Simulation summary

amorphous Al₂O₃ film surface with an areal OH density of 7.2/nm², reaction OH* + Si(nBu)(OH)3 → C4H11O3Si* + H2O (Si(nBu)(OH)3 = butyltrihydroxysilane), 1.11 nm² cell / rev-vdW-DF2//r2SCAN+rVV10 (remark: r2SCAN+rVV10 missed its lab check on barriers; one patch of a glass that a learned potential made; the slab has a lower form) / transition-state energy relative to the adsorbed state: 0.74 eV / transition-state energy relative to the separated reactants: -1.12 eV
otherwise bare Si(001)-(2×1) with one P atom immediately beneath the site, reaction SiH2Cl* → SiH2* + Cl* (decomposition of an adsorbed fragment; the group's Cl moves to a surface Si atom that is three or more bonds from its site, and its Si atom bonds to a surface Si atom that is two bonds from its site) at the two atoms of one dimer (Si-SiH2Cl and Si-Cl), 2.36 nm² cell / r2SCAN+rVV10 (remark: this method missed its lab check on barriers; a state with two lone dangling bonds may have a lower, spin-polarized form) / activation energy: 0.46 eV
amorphous SiO₂ film surface with an areal OH density of 4.1/nm², reaction O-H* + TiBr4 → O-TiBr3* + HBr, 1.45 nm² cell / r2SCAN+rVV10 (remark: this method missed its lab check on barriers; a higher saddle may lie on the way; a lower path may exist; one patch of a glass that a learned potential made; the adsorbed and transition states count from slightly different forms of the surface; the slab has a lower form) / transition-state energy relative to the adsorbed state: 0.52 eV
F/Si(111) at a coverage of one F on every top-layer Si atom, etch step (*Si)2SiF2 + H2O(g) → (*Si)SiF2(OH) + *SiH (H2O breaking the Si-Si back bond; once the site has reacted with 1 F2), 1.15 nm² cell / r2SCAN+rVV10 (remark: this method missed its lab check on barriers; a higher saddle may lie on the way; an adsorbed atom starts beneath the surface; the saddle covers only a later part of the step) / ΔE‡ relative to the adsorbed reactants: 0.90 eV / transition-state energy relative to the separated reactants: 0.52 eV / effective barrier (largest energy rise from an earlier to a later state along the pathway): 0.90 eV